crystal & symmetry & method & bulk modulus B$_0$ [GPa] \\
\hline
BaPtCuAl & No. 160 & r2SCAN meta-GGA & 65 \\
Sr$_2$YGeS$_5$ & No. 36 & r2SCAN meta-GGA & 46 \\
Sc$_2$AsSe & No. 123 & r2SCAN meta-GGA & 91 \\
IrPCl$_2$ & No. 156 & r2SCAN+rVV10 & 45 \\
CoIr$_5$Al$_6$ & No. 65 & r2SCAN meta-GGA & 235 \\
Ag$_2$TiF$_7$ & No. 15 & r2SCAN meta-GGA & 51 \\
ScTiPt$_2$Cu$_2$Al$_2$ & No. 115 & r2SCAN meta-GGA & 159 \\
Ca3Au2Zn4 & C2/m & r2SCAN meta-GGA & 53 \\
Mg$_3$PdZn$_2$ & No. 123 & r2SCAN meta-GGA & 70 \\
Ag2GeTe2S & Cmc21 & r2SCAN+rVV10 & 49 \\
Sr2FeAlO6 & Fm-3m & r2SCAN+U & 162 \\
D022 TaPd$_3$ & - & r2SCAN meta-GGA & 231 \\
Rb3PO4 & Pnma & r2SCAN meta-GGA & 38 \\
CaPdPtGa$_5$ & No. 44 & r2SCAN meta-GGA & 90 \\
ZnNiTe3O8 & C2 & r2SCAN+U & 56 \\
PdAu$_2$ & No. 139 & r2SCAN meta-GGA & 164 \\
Y$_3$Au$_2$Ga & No. 123 & r2SCAN meta-GGA & 85 \\
YRuSb2 & P4/nmm & r2SCAN meta-GGA & 87 \\
Y$_2$RhZn & No. 11 & r2SCAN meta-GGA & 78 \\
sodium indium tungstate (NaInW$_2$O$_8$) & No. 13 & r2SCAN meta-GGA & 94 \\
Sr$_3$Cu$_2$Al$_9$ & No. 71 & r2SCAN meta-GGA & 59 \\
skutterudite Ge$_3$Ir$_2$Se$_3$ & - & r2SCAN meta-GGA & 120 \\
Sc5Ni4Rh & P4/mmm & r2SCAN meta-GGA & 123 \\
MgGa$_2$Al$_2$ & No. 139 & r2SCAN meta-GGA & 68 \\